Task: estimate the r²SCAN result for a neutral missing N atom (site 3 of 5) in Zr5V2C2N5 (P1, No. 1) (28-atom cell) (remark: doubtful: the cells may differ in a second way, such as a distortion that only some of them made, so their differences needn't come from the stated change).
Answer: density of electronic states g(E) within roughly 0.4 eV on either side of the Fermi level 0.359 states/eV per atom

Task: estimate the PET-OMat-S (machine-learned potential) result for Mg2Cd2Hg4Te3Se5 (I4mm, No. 107).
Answer: Voigt–Reuss–Hill shear modulus 20.29 GPa, E_VRH 53.42 GPa, highest Gamma-point phonon wavenumber of the calculated cell 202.7 cm⁻¹, Poisson's ratio (Voigt–Reuss–Hill average) 0.316, longitudinal wave velocity of the polycrystalline aggregate 3.173 km/s and isotropic aggregate VS 1.644 km/s

Q: What does HSE give for the (10-10) surface of SrNiCu2Ga4 (R-3m) (4.7 Å film) (remark: doubtful)?
A: The density of electronic states g(E) within roughly 0.2 eV on either side of the Fermi level is 0.281 states/eV per atom.

Task: estimate the PET-OMat-S (machine-learned potential) result for Y on the Sn site in Ti5Sn3 (P6_3/mcm, No. 193) (1 in 12).
Answer: substitution energy 2.8 eV

Task: estimate the LDA result for a MgYPt2(110) slab (Fm-3m, No. 225) (7.0 Å film) (remark: doubtful).
Answer: density of electronic states g(E) within roughly 0.2 eV on either side of the Fermi level 0.286 states/eV per atom

Task: estimate the GGA-PBEsol result for a neutral Nb vacancy (site 4 of 4) in TaNb7N5 (Amm2) (26-atom cell).
Answer: density of electronic states g(E) within roughly 0.4 eV on either side of the Fermi level 0.469 states/eV per atom

Q: What does rVV10 give for a sheet of NpI3 (Cmcm, No. 63) (1 layer)?
A: The magnetic moment per atom is 1.0 Bohr magnetons per atom.

Q: What does GGA-PBEsol give for MgCdSTe (Pmc2_1, No. 26)?
A: The compression modulus is 48 GPa.

Q: What does GGA-PBEsol give for neutral antisite Se on the Sc sublattice (site 1 of 2) in Sc6Sb3AsSe2 (C2/m, No. 12) (36-atom cell)?
A: The density of electronic states g(E) within roughly 0.4 eV on either side of the Fermi level is 0.417 states/eV per atom.

Task: estimate the HISS result for a ZrIrP(100) slab (Pnma, No. 62) (16.2 Å film).
Answer: WF 4.7 eV

Q: What does r²SCAN give for a Hg2As3Br(110) slab (C2/c, No. 15) (12.1 Å film)?
A: The valence band maximum below the vacuum level is 5.8 eV.

Q: What does MACE-MPA-0 (machine-learned potential) give for a scheelite-type ScVO4(101) slab (I4_1/a, No. 88) (13.2 Å film)?
A: The γ_surf is 0.6 J m⁻².

Q: What does SevenNet-l3i5 (machine-learned potential) give for a neutral missing O atom (next to 2 Ge and 1 Sn) in SnGe2SiO8 (P2/m, No. 10) (48-atom cell, from the pure elements)?
A: The E_form is 3.8 eV.

Task: estimate the HSE result for NaNpCO5 (Pmn21).
Answer: computed highest occupied to lowest unoccupied eigenvalue gap 3.952 eV and maximum local spin moment 1.561 μB

Q: What does HSE give for ScIn6GaN8 (Pm, No. 6)?
A: The computed width of the largest electronic gap close to EF is 1.313 eV and the computed highest occupied to lowest unoccupied eigenvalue gap is 1.313 eV.

Q: What does HSE give for a BaCaAu2As2(11-20) slab (P-3m1, No. 164) (4.5 Å film) (remark: doubtful: it includes the strain energy of another functional's geometry)?
A: The γ_surf is 0.8 J m⁻².

Q: What does r²SCAN give for tetragonal YC2?
A: The density of electronic states g(E) within roughly 0.4 eV on either side of the Fermi level is 0.242 states/eV per atom.

Q: What does HISS give for W2MoReS8 (Imm2) (remark: doubtful: the average over energy may be far from the value at the Fermi level itself, and can even change the other way)?
A: The density of electronic states g(E) within roughly 0.4 eV on either side of the Fermi level is 0.173 states/eV per atom.

Q: What does HSE give for a neutral missing Ga atom (site 2 of 3) in Sc4InGa3N8 (P3m1, No. 156) (48-atom cell)?
A: The total spin moment per cell is 3 μB and the maximum local spin moment is 0.542 μB.

Task: estimate the r2SCAN+rVV10 result for an Ag2CdSiS3Se(010) slab (Cm, No. 8) (11.7 Å film).
Answer: computed min. direct gap 1.758 eV

Q: What does GGA-PBEsol give for the (001) surface of Li2AuSn2 (I41/amd) (9.8 Å film)?
A: The γ_surf is 1.0 J m⁻².

Task: estimate the LDA result for an InGaAl3Sb5(010) slab (Imm2, No. 44) (4.4 Å film).
Answer: computed min. direct gap 1.059 eV

Task: estimate the LDA result for Cd3Al2GaAs3Se3 (Cm, No. 8).
Answer: CBM effective mass 0.05 m₀

Q: What does revPBE0 give for a neutral missing S atom (site 2 of 3) in Hg2Zn2S3Se (Pm, No. 6) (32-atom cell)?
A: The computed width of the largest electronic gap close to EF is 2.450 eV and the computed highest occupied to lowest unoccupied eigenvalue gap is 2.450 eV.

Task: estimate the r2SCAN+SOC result for a La8Al2Ge(001) slab (C2/m, No. 12) (13.4 Å film).
Answer: WF 2.7 eV

Task: estimate the r²SCAN result for InSb (P4/nmm) (remark: doubtful: it relaxed to a cell whose proportions differ from the given one's by over 8%).
Answer: density of electronic states g(E) within roughly 0.4 eV on either side of the Fermi level 0.334 states/eV per atom

Q: What does PET-OMAD-S (machine-learned potential) give for SrMg2Ag4 (I4/mmm)?
A: The frequency of the lowest Γ-point optical mode (negative values denote imaginary frequencies) is 69.85 cm⁻¹.

Q: What does HSE12s give for a LiSrZnF6(11-20) slab (P312, No. 149) (10.3 Å film)?
A: The computed Eg is 0.0 eV.

Task: estimate the HSE result for a Ba3GeO(100) slab (Pnma, No. 62) (3.8 Å film).
Answer: valence band maximum below the vacuum level 2.2 eV

Q: What does SevenNet-0 (machine-learned potential) give for F on the N site (next to 6 Hf) in Hf3ZrN2 (P-3m1, No. 164) (1 in 12)?
A: The substitution energy is 0.7 eV.

Q: What does GGA-PBEsol give for Cr2PtRh5 (P4/mmm, No. 123) (far pair)?
A: The density of electronic states g(E) within roughly 0.4 eV on either side of the Fermi level is 0.971 states/eV per atom, the spin polarization near the Fermi level is 38.36 %, the total spin moment per cell is 5.762 μB, the maximum local spin moment is 1.900 μB and the pair interaction energy (negative = attractive) is 0.017 eV.

Task: estimate the GGA-PBEsol result for Cd2OTe (I-42d, No. 122).
Answer: ΔEf -0.6 eV/atom